DFT results

Q: What does GAM give for Si_C in titanium niobium carbide (TiNb2C2) [C2/c, #15] (substitution level 1/12)?
A: The DOS within ~0.4 eV of EF is 0.540 states/eV per atom.

Task: estimate the PBEsol result for a neutral H interstitial in U2IrC2 [I4/mmm] (25-atom cell, from the pure elements).
Answer: formation energy -0.20 eV

Task: estimate the HSEsol result for the (110) facet of Y-Sc-Ag-Cu compound YScAgCu [P4mm, #99] (t_film = 7.2 Å).
Answer: DOS within ~0.2 eV of EF 0.643 states/eV per atom

Q: What does PBEsol+DMFT give for As_N (site 6 of 7) in hafnium titanium chromium nitride (Hf2Ti2Cr3N7) [R3m, #160] (14.3% As-doped)?
A: The largest paramagnetic-state d-shell local moment at long times is 2.194 μB and the max. instantaneous d moment is 2.617 μB.

Task: estimate the r2SCAN result for the Cd3 S2 Te3 Zn2 (11-20) surface [R3m, #160] (t_film = 6.4 Å).
Answer: electron affinity χ 3.64 eV

Task: estimate the HSE06 result for LiCr2IO6 [R3].
Answer: theoretical bandgap 2.85 eV

Q: What does r²SCAN+SOC give for Hf_Sc in Mg-Sc compound Mg7Sc [Fm-3m, #225] (substitution level 1/8)?
A: The DOS within ~0.4 eV of EF is 0.679 states/eV per atom.

Task: estimate the r2SCAN result for Al substituting for Nb in Li3NbO4 [I-43m] (1 in 4).
Answer: theoretical widest gap in the density of states around EF 3.482 eV and theoretical gap between the highest occupied and lowest unoccupied levels 0.661 eV

Q: What does LDA give for Ti5AlPb2 [I4/mcm]?
A: The DOS within ~0.4 eV of EF is 1.196 states/eV per atom.

Q: What does r2SCAN give for a neutral Mo vacancy in Mo6BiSe8 [R-3] (30-atom cell)?
A: The average outward relaxation of the first-neighbor shell around the defect is -0.045 Å and the largest atomic shift in the host crystal is 0.581 Å.

Q: What does HSE06 give for a slab cut parallel to the (110) plane of La-Pt-Au compound La8PtAu2 (film thickness ~10 Å, plane indexed on the ordered lattice, Lu replacing the outermost La atoms)?
A: The work function Φ is 2.98 eV.

Task: estimate the r2SCAN result for Ti_Hf (15-fold site) in Hf-Al-Sn compound Hf5AlSn2 [C2/c, #15] (substitution level 1/20).
Answer: DOS within ~0.4 eV of EF 0.773 states/eV per atom

Q: What does GAM give for the (010) facet of hafnium nickel germanide (Hf2NiGe2) [C2/m, #12] (t_film = 7.8 Å)?
A: The theoretical bandgap is 0.00 eV.

Q: What does PBEsol give for cesium bismuth oxide (Cs2Bi2O5) [P1, #1]?
A: The εs is 13.3.

Task: estimate the MACE-MPA-0 (machine-learned potential) result for a neutral B vacancy in Sc2Rh6B [Fm-3m] (36-atom cell, from the pure elements).
Answer: formation energy 2.24 eV

Task: estimate the PBEsol result for a slab cut parallel to the (100) plane of Ag-In compound AgIn (thickness ≈ 13 Å, indices referred to the ordered cell).
Answer: lattice parameter along the a axis 4.515 Å, b-axis length 5.559 Å, average nearest-neighbor distance 2.787 Å and distance between the outermost atomic planes 10.97 Å